Calculated properties

With optB88-vdW//rev-vdW-DF2, we obtain for the reaction Ni(acac)2* + H* → Ni(acac)* + Hacac* on Ni/Si-terminated NiSi(111) precovered with 2.6 H per nm² (1.54 nm² cell, Hacac: acetylacetone (enol), acac: acetylacetonate) (remark: the same calculation in rev-vdW-DF2 missed its lab check on clean surfaces' barriers; the layer rearranges into a higher form than its reference, and a lower one may exist; the barrier may be far too high, as the path may not begin at the reactant's lowest pose; only an estimate, as no saddle converged) an activation barrier with respect to the separately adsorbed reactants of 1.60 eV.
Calculations on the reaction Ru(C2H5)Cp(CO)2* + H* → RuCp(CO)2* + C2H6* on Ru(10-11) with rev-vdW-DF2 (remark: this method missed its lab check; the barrier may be far too high, as the path may not begin at the reactant's lowest pose) yield an activation barrier with respect to the separately adsorbed reactants of 1.75 eV.
With RPBE//rev-vdW-DF2, we obtain for the surface reaction H2(ads) + F(ads) → HF(ads) + H(ads) on Rh(111) bearing 11.9 preadsorbed F per nm² (1.01 nm² surface supercell) an activation barrier with respect to the separately adsorbed reactants of 0.13 eV.
Calculations on the Langmuir–Hinshelwood step cyclo[C(CO)CHCHCHCH](a) + O(a) → cyclo[C(CO)CCHCHCH](a) + OH(a) over Pt(111) with RPBE//rev-vdW-DF2 yield an activation barrier with respect to the separately adsorbed reactants of 1.47 eV.
Calculations on the reaction Ta(Cp)* + H* → Ta* + CpH* on N-terminated ε-TaN(10-11) with rev-vdW-DF2 (remark: this method missed its lab check; only an estimate, as no saddle converged) yield an activation barrier with respect to the separately adsorbed reactants of 4.23 eV.
Calculations on the reaction CuCl* + Al* → AlCl* + Cu* on Al/Cu-terminated η2-CuAl(001) (axes b < c < a) with RPBE//rev-vdW-DF2 (remark: the saddle is only one stage's, and another may be higher; DFT didn't follow the whole path) yield an activation barrier with respect to the separately adsorbed reactants of 0.65 eV.
Calculations on the Ir(CH2CHCH2)(CO)3 + O → Ir(CH2CHCH2)(CO)2 + CO2 reaction with all species adsorbed on Ir(100) with RPBE//rev-vdW-DF2 (remark: only an estimate, as no saddle converged) yield an activation barrier with respect to the separately adsorbed reactants of 1.34 eV.
Calculations on the reaction Pt(CH3)3(Cp)* + H* → Pt(CH3)3* + CpH* on Si-terminated PtSi(011) (axes b < a < c) precovered with 2.5 H per nm² (1.58 nm² cell) with r2SCAN+rVV10//rev-vdW-DF2 (remark: the same calculation in rev-vdW-DF2 missed its lab check on clean surfaces' barriers; the path may rise further; only an estimate, as no saddle converged) yield an activation barrier with respect to the separately adsorbed reactants of 1.30 eV.
Calculations on the reaction H2* + Cl* → HCl* + H* on Al-terminated γ-TiAl(110) precovered with 11.0 Cl per nm² (1.37 nm² surface supercell) with r2SCAN+rVV10//rev-vdW-DF2 (remark: the same calculation in rev-vdW-DF2 missed its lab check on clean surfaces' barriers; the surface itself rearranges; the layer rearranges into a lower form than its reference; the layer has a lower arrangement that the search missed; the barrier may be too high, as the path starts above the reactants' lowest state; may include a further rebuilding of the surface; the layer is metastable; the slab's lower magnetic state isn't used) yield an activation barrier with respect to the separately adsorbed reactants of 3.01 eV.
With optB88-vdW//rev-vdW-DF2, we obtain for the CH2CHCO + O → CHCHCO + OH reaction with all species adsorbed on Ni(111) (remark: the same calculation in rev-vdW-DF2 missed its lab check) an activation barrier with respect to the separately adsorbed reactants of 1.23 eV.
With RPBE//rev-vdW-DF2, we obtain for the reaction NH2* + O* → NH* + OH* on Al-terminated Ni2Al3(10-11) an activation barrier with respect to the separately adsorbed reactants of 1.20 eV.
Calculations on the surface step Co(CH2CHCH2)(CO)3* + H* → Co(CO)3* + CH3CHCH2* on the Co/Si-terminated CoSi(100) surface at a preadsorbed H coverage of 15.4 nm⁻² (1.56 nm² surface supercell) with r2SCAN+rVV10//rev-vdW-DF2 (remark: the same calculation in rev-vdW-DF2 missed its lab check on clean surfaces' barriers; an adsorbed state may be short-lived; the barrier may be too low, as DFT didn't follow the whole path; only an estimate, as no saddle converged; the slab's lower magnetic state isn't used; further bonds break past the saddle) yield an activation barrier with respect to the separately adsorbed reactants of 1.20 eV.
With rev-vdW-DF2, we obtain for the reaction Si3H8* + Br* -> SiH3SiH2SiH2* + HBr* on silicon-terminated NbSi2(10-12) precovered with 6.5 Br/nm² (1.53 nm² surface supercell) (remark: this method missed its lab check on clean surfaces' barriers; the surface itself rearranges; an adsorbed state may be short-lived; the layer rearranges into a higher form than its reference, and a lower one may exist; only an estimate, as no saddle converged) an activation barrier with respect to the separately adsorbed reactants of 2.14 eV and a reverse reaction barrier with respect to separately adsorbed products of 1.70 eV.
Calculations on the reaction Al(CH3)2* + Ti(CH3)Cl3* → Al(CH3)2Cl* + Ti(CH3)Cl2* on the Al-terminated Al3Ti(110) surface with r2SCAN+rVV10//rev-vdW-DF2 (remark: the same calculation in rev-vdW-DF2 missed its lab check; further bonds break past the saddle; the top lies below the separated reactants or products) yield an activation barrier with respect to the separately adsorbed reactants of 0.34 eV.
Calculations on the reaction MoCp(CO)2(NO)* + H* → Mo(CO)2(NO)* + CpH* on Mo(111) with rev-vdW-DF2 (remark: this method missed its lab check; an adsorbate's ring lies on the surface, and has nearly left its metal; the saddle is only one stage's, and another may be higher; DFT didn't follow the whole path) yield an activation barrier with respect to the separately adsorbed reactants of 1.47 eV.
With RPBE//rev-vdW-DF2, we obtain for the reaction Si2H6* + F* → SiH3SiH2* + HF* on Si-terminated TaSi2(10-12) precovered with 15.7 F per nm² (1.53 nm² cell) (remark: the surface itself rearranges; the layer rearranges into a lower form than its reference; it may split as it lands; the layer rearranges into a higher form than its reference, and a lower one may exist; the layer has a lower arrangement that the search missed; the search may have missed a lower arrangement of the layer; may include a further rebuilding of the surface) an activation barrier with respect to the separately adsorbed reactants of 3.16 eV.
With rev-vdW-DF2, we obtain for the reaction Sc(N(CH3)2)3* + H* → Sc(N(CH3)2)2* + HN(CH3)2* on Al/Sc-terminated Al3Sc(111) precovered with 10.3 H per nm² (2.03 nm² cell) (remark: this method missed its lab check on clean surfaces' barriers; the surface itself rearranges; the barrier may be too low, as DFT didn't follow the whole path; DFT didn't follow the whole path) an activation barrier with respect to the separately adsorbed reactants of 0.86 eV.
With optB88-vdW//rev-vdW-DF2, we obtain for the reaction HfNCl3* + H* → HfNCl2* + HCl* on Hf/N-terminated HfN(100) (remark: the same calculation in rev-vdW-DF2 missed its lab check; freeing the products takes more than this barrier; a much lower path may exist; the path's real top is probably higher; only an estimate, as no saddle converged; a reactant or product has no intact minimum) an activation barrier with respect to the separately adsorbed reactants of 2.88 eV.
With optB88-vdW//rev-vdW-DF2, we obtain for the reaction Ti(N(CH3)2)2Cl2* + H* → Ti(N(CH3)2)2Cl* + HCl* on Si-terminated C54-TiSi2(111) precovered with 13.9 H per nm² (1.36 nm² surface supercell) (remark: the same calculation in rev-vdW-DF2 missed its lab check on clean surfaces' barriers; the surface itself rearranges; the barrier may be too high, as the path starts above the reactants' lowest state; the layer rearranges into a higher form than its reference, and a lower one may exist; may include a further rebuilding of the surface) an activation barrier with respect to the separately adsorbed reactants of 2.34 eV.
With RPBE//rev-vdW-DF2, we obtain for the reaction of adsorbed MoF5 with adsorbed H to produce adsorbed MoF4 and HF on the Mo/N-terminated (001) surface of β-Mo2N (remark: the path's real top is probably higher; only an estimate, as no saddle converged) an activation barrier with respect to the separately adsorbed reactants of 1.55 eV.
With rev-vdW-DF2, we obtain for the elementary step *Al(CH3)3 + *WBr5 → *Al(CH3)3Br + *WBr4 on the W(110) surface (remark: this method missed its lab check; only an estimate, as no saddle converged; the top lies below the separated reactants or products) an activation barrier with respect to the separately adsorbed reactants of -0.39 eV.
Calculations on the reaction ZrCp2Cl2* + AlI2* → ZrCp2Cl* + AlClI2* on Al-terminated D023-ZrAl3(110) with r2SCAN+rVV10//rev-vdW-DF2 (remark: the same calculation in rev-vdW-DF2 missed its lab check; a lower minimum lies just before the saddle; the top lies below the separated reactants or products) yield an activation barrier with respect to the separately adsorbed reactants of -0.10 eV.
Calculations on the reaction CuI* + H* → Cu* + HI* on Al-terminated θ-CuAl2(001) precovered with 19.2 H per nm² (1.46 nm² surface supercell) with optB88-vdW//rev-vdW-DF2 (remark: the same calculation in rev-vdW-DF2 missed its lab check on clean surfaces' barriers; the layer rearranges into a higher form than its reference, and a lower one may exist; the path's real top is probably higher; only an estimate, as no saddle converged) yield an activation barrier with respect to the separately adsorbed reactants of 1.81 eV.